Simulation summary

Ni7Ti (P-6m2) | BEEF-vdW | DOS near E_F (about ±0.4 eV) 1.388 states/eV per atom | spin polarisation of the electronic states near the Fermi level -23.08 % | highest spin moment of any atom 0.331 μB
TaPt14Cu (P4/mmm), Al substituting for Pt (site 5 of 5), 7.14% Al | HSE06 | DOS near E_F (about ±0.4 eV) 0.563 states/eV per atom
CV2 (P-3m1) | SCAN | DOS near E_F (about ±0.4 eV) 0.519 states/eV per atom
CdI2-type titanium ditelluride, Ge_Ti, 25% Ge | LDA | DOS near E_F (about ±0.4 eV) 0.564 states/eV per atom
MoReS3Te (Pm), P_S (site 1 of 3), 16.7% P | LDA | DOS near E_F (about ±0.4 eV) 0.455 states/eV per atom
Hf6N5 (C2/m) | SOGGA | DOS near E_F (about ±0.4 eV) 0.344 states/eV per atom
A15 IrNb3, Li_Nb, 1 in 24 | HSE06 | DOS near E_F (about ±0.4 eV) 0.452 states/eV per atom
BiP2Te3Y6 (P-1), V_Y^{0} (next to 1 Bi, 2 P and 3 Te), 36-atom cell | HSE06 (remark: doubtful: the average over energy may be far from the value at the Fermi level itself, and can even change the other way) | DOS near E_F (about ±0.4 eV) 0.278 states/eV per atom
Ge3Ti5 (P6_3/mcm), Li_Ge, 8.33% Li | HSE03 | DOS near E_F (about ±0.4 eV) 0.520 states/eV per atom
CP3Se3Y8 (R-3m), Lu_Y (6-fold site), 1 in 16 | PBEsol | DOS near E_F (about ±0.4 eV) 0.485 states/eV per atom
Fe8RuSi15 (I4mm) | r2SCAN | DOS near E_F (about ±0.4 eV) 0.365 states/eV per atom
Co2PtRh12 (I4/m) | HSE06 | DOS near E_F (about ±0.4 eV) 0.770 states/eV per atom | spin polarisation of the electronic states near the Fermi level 5.11 % | highest spin moment of any atom 2.540 μB | mixing energy relative to PtRh4 and CoRh4 in the I4/m structure -6.963 meV per atom
AuCu6Sn5 (P-6m2), Pd substituting for Cu (site 1 of 3), 1 in 18 | PBEsol | DOS near E_F (about ±0.4 eV) 0.360 states/eV per atom
Bi4La8SnTe3 (R-3m), In_Bi (site 1 of 2), 1 in 8 | r2SCAN+SOC | DOS near E_F (about ±0.4 eV) 0.373 states/eV per atom
AgLa5Mg4 (P4/mmm), Mg_Ag^{0}, 40-atom cell | vdW-DF2 | DOS near E_F (about ±0.4 eV) 1.089 states/eV per atom
Ni6BSi2 (P31m), neutral B-on-Ni antisite (12-fold site), 27-atom cell | PBEsol | DOS near E_F (about ±0.4 eV) 0.321 states/eV per atom
CuGa2Ti6 (P-62m) | LDA | DOS near E_F (about ±0.4 eV) 1.218 states/eV per atom
Hf3S3Se7Ta2 (P3m1), I_Se (site 4 of 7), 1 in 21 | TASK | DOS near E_F (about ±0.4 eV) 0.329 states/eV per atom
Al5CoHf (P4/mmm) | HSE12s | DOS near E_F (about ±0.4 eV) 0.256 states/eV per atom
B2Nb4PSn (P-6m2), V_P^{0}, 32-atom cell | r2SCAN | DOS near E_F (about ±0.4 eV) 0.429 states/eV per atom
Al (aluminum) (I4/mmm), Sb_Al, 1 in 36 | PBEsol | DOS near E_F (about ±0.4 eV) 0.398 states/eV per atom
GeH6Zn (R-3), Cu_Zn, 1 in 4 | SCAN | DOS near E_F (about ±0.4 eV) 0.087 states/eV per atom
AuMn3N (Pm-3m) | vdW-DF-C09 (remark: not the ground state) | DOS near E_F (about ±0.4 eV) 0.597 states/eV per atom | spin polarisation of the electronic states near the Fermi level -9.16 % | highest spin moment of any atom 3.266 μB
Ir3Mn (I4/mmm), N_i^{0}, 32-atom cell | PBEsol | DOS near E_F (about ±0.4 eV) 0.916 states/eV per atom | spin polarisation of the electronic states near the Fermi level -1.72 % | net magnetic moment of the simulation cell (spin only) 0.718 μB | highest spin moment of any atom 2.286 μB